Calculated properties

Q: What does TASK give for interstitial H near the Al2O3/GaAs(001) interface, the GaAs being As-terminated (2.4 Å into the GaAs from interface 2, the lower As-terminated (001) face of GaAs against Al2O3, bonded to 1 As at charge +1, bonded to 1 Ga at charge -1) (remark: one site in one model; its depth differs with its charge; the same calculation in HSE06 missed its lab check)?
A: The transition level above valence band of GaAs (+1/-1) is 1.03 eV.